First-principles data

Au3Cu4In2 [#12], with the lattice vectors of Au3Ag4In2 | AM05 | density of electronic states g(E) within roughly 0.2 eV on either side of the Fermi level 0.333 states/eV per atom
LuAl2 [#191] | DFT (PBEsol) | density of electronic states g(E) within roughly 0.2 eV on either side of the Fermi level 0.357 states/eV per atom | avg. Fermi velocity vF 6.309 10⁵ m/s
Zr4Nb4Mo [I4/mmm] | MS-B86bl | density of electronic states g(E) within roughly 0.2 eV on either side of the Fermi level 1.470 states/eV per atom
Au2Cu3NiIn2 [#38] | HSE06 hybrid DFT | density of electronic states g(E) within roughly 0.2 eV on either side of the Fermi level 0.252 states/eV per atom
BaCrSe3 [Pm-3m] | r2SCAN meta-GGA (remark: not the ground state) | density of electronic states g(E) within roughly 0.2 eV on either side of the Fermi level 0.666 states/eV per atom | spin polarization ratio near the Fermi energy 33.54 % | GH 20.25 GPa | VRH-averaged elastic modulus E 54.47 GPa | elastic modulus C11 97.42 GPa | elastic modulus C12 39.00 GPa
Fe3GaN [Cmcm], +1.5% biaxial strain in the (001) plane, other dimensions held | r2SCAN meta-GGA | density of electronic states g(E) within roughly 0.2 eV on either side of the Fermi level 0.710 states/eV per atom | spin polarization ratio near the Fermi energy -34.61 % | maximum local spin moment 2.454 Bohr magnetons | energy relative to the unstrained structure 3.663 meV atom⁻¹ | average in-plane stress (tensile positive) 3.508 GPa
Sc4Ir2Mg [#166], with the lattice vectors of Sc4Ir2Zn | r2SCAN meta-GGA | density of electronic states g(E) within roughly 0.2 eV on either side of the Fermi level 0.795 states/eV per atom
CuIn2Bi [#160], under biaxial strain of +2.4% in the (0001) plane, other dimensions fixed | HSE06 hybrid DFT | density of electronic states g(E) within roughly 0.2 eV on either side of the Fermi level 0.354 states/eV per atom | avg. Fermi velocity vF 10.59 10⁵ m/s
SrNi3O4 [#123] | DFT (PBEsol) | density of electronic states g(E) within roughly 0.2 eV on either side of the Fermi level 0.682 states/eV per atom | maximum local spin moment 0.582 Bohr magnetons
RhRu6 [#166] | DFT (PBEsol) | density of electronic states g(E) within roughly 0.2 eV on either side of the Fermi level 1.050 states/eV per atom | GH 205.2 GPa | VRH-averaged elastic modulus E 511.3 GPa | elastic modulus C11 647.9 GPa | elastic modulus C12 200.2 GPa | elastic modulus C13 160.9 GPa
NiCu4Ag2In2 [#12] | SOGGA | density of electronic states g(E) within roughly 0.2 eV on either side of the Fermi level 0.362 states/eV per atom
BaNdV2O5 [P4/mmm], on the lattice of BaNdMn2O5 | r2SCAN meta-GGA (remark: doubtful: the cell isn't fully relaxed) | density of electronic states g(E) within roughly 0.2 eV on either side of the Fermi level 0.632 states/eV per atom | spin polarization ratio near the Fermi energy 86.96 % | maximum local spin moment 2.877 Bohr magnetons
LuZrBi [#129] | r2SCAN meta-GGA | density of electronic states g(E) within roughly 0.2 eV on either side of the Fermi level 0.764 states/eV per atom | GH 35.16 GPa | VRH-averaged elastic modulus E 92.18 GPa | elastic modulus C11 103.7 GPa | elastic modulus C12 67.79 GPa | elastic modulus C13 59.86 GPa
Y3HfN4 [#65] | LAK | density of electronic states g(E) within roughly 0.2 eV on either side of the Fermi level 0.135 states/eV per atom
MgPdAu6 [#139], (001) in-plane biaxial strain of -0.8% | DFT (PBEsol) | density of electronic states g(E) within roughly 0.2 eV on either side of the Fermi level 0.299 states/eV per atom | average in-plane stress (tensile positive) -0.981 GPa
BaAg2Ge3 [#191], with the lattice vectors of BaAg2Sn3 | DFT (PBEsol) | density of electronic states g(E) within roughly 0.2 eV on either side of the Fermi level 0.453 states/eV per atom
GeBi2Se2Te2 [R-3m], at 6 GPa | HSE12s (remark: doubtful) | density of electronic states g(E) within roughly 0.2 eV on either side of the Fermi level 0.387 states/eV per atom
BaMn2Sn2 [I4/mmm] | DFT (PBEsol) | density of electronic states g(E) within roughly 0.2 eV on either side of the Fermi level 0.409 states/eV per atom | maximum local spin moment 3.604 Bohr magnetons
Ru5Pt4 [#139], uniaxial strain ∥ [110]: +2% | HSE06 hybrid DFT | density of electronic states g(E) within roughly 0.2 eV on either side of the Fermi level 0.571 states/eV per atom | energy relative to the unstrained structure 6.959 meV atom⁻¹ | uniaxial stress σ (positive in tension) 7.962 GPa
PdCd [#221] | WC | density of electronic states g(E) within roughly 0.2 eV on either side of the Fermi level 0.409 states/eV per atom
Pd5Al [Cmmm] | DFT (PBEsol) (remark: doubtful: the average over energy may be far from the value at the Fermi level itself, and can even change the other way) | density of electronic states g(E) within roughly 0.2 eV on either side of the Fermi level 0.883 states/eV per atom
NiAgCu5 [#160], under biaxial strain of +2% in the (0001) plane, other dimensions fixed | DFT (PBEsol) | density of electronic states g(E) within roughly 0.2 eV on either side of the Fermi level 0.459 states/eV per atom | energy relative to the unstrained structure 10.95 meV atom⁻¹ | average in-plane stress (tensile positive) 6.816 GPa
Pt2NiSi2 [#156] | GAM | density of electronic states g(E) within roughly 0.2 eV on either side of the Fermi level 0.671 states/eV per atom
yttrium hypocarbide electride [#166] | DFT (PBEsol) | density of electronic states g(E) within roughly 0.2 eV on either side of the Fermi level 0.931 states/eV per atom | avg. Fermi velocity vF 2.296 10⁵ m/s
MnP-type rhodium monogermanide | DFT-LDA | density of electronic states g(E) within roughly 0.2 eV on either side of the Fermi level 0.481 states/eV per atom
Pt3Al [#221], (111) in-plane biaxial strain of +2% | v2-sregTM | density of electronic states g(E) within roughly 0.2 eV on either side of the Fermi level 0.685 states/eV per atom | avg. Fermi velocity vF 3.826 10⁵ m/s
Au2Cu3 [R-3m] | DFT (PBEsol) | density of electronic states g(E) within roughly 0.2 eV on either side of the Fermi level 0.303 states/eV per atom
Sn7C [Pmm2] | HSE06 hybrid DFT | density of electronic states g(E) within roughly 0.2 eV on either side of the Fermi level 0.080 states/eV per atom
Mn2B [I4/mcm], at 2 GPa | optB88-vdW | density of electronic states g(E) within roughly 0.2 eV on either side of the Fermi level 0.817 states/eV per atom
HfZr4Ag [#123] | r2SCAN meta-GGA | density of electronic states g(E) within roughly 0.2 eV on either side of the Fermi level 1.074 states/eV per atom | GH 39.85 GPa | VRH-averaged elastic modulus E 105.3 GPa | elastic modulus C11 158.8 GPa | elastic modulus C12 43.64 GPa | elastic modulus C13 88.01 GPa
WPd3 [#123] | WC | density of electronic states g(E) within roughly 0.2 eV on either side of the Fermi level 0.791 states/eV per atom | avg. Fermi velocity vF 4.616 10⁵ m/s
Sc3Au4 [I4/mmm], on the lattice of Sc3Cu4 | DFT (PBEsol) | density of electronic states g(E) within roughly 0.2 eV on either side of the Fermi level 0.917 states/eV per atom | GH 64.50 GPa | VRH-averaged elastic modulus E 174.6 GPa | elastic modulus C11 241.3 GPa | elastic modulus C12 202.0 GPa | elastic modulus C13 167.5 GPa